DFT results

DFT (PBEsol) run on Ag₂CuSnS₄ (space group I-4) finished: bulk elastic modulus = 72 GPa
HSE06 hybrid DFT run on NbCoNiAl (space group F-43m), under an applied pressure of 1.5 GPa finished: DOS near E_F (about ±0.2 eV) = 0.397 states/eV per atom, spin polarisation in the vicinity of the Fermi level = -4.07 %, maximum site-projected spin moment = 1.799 μB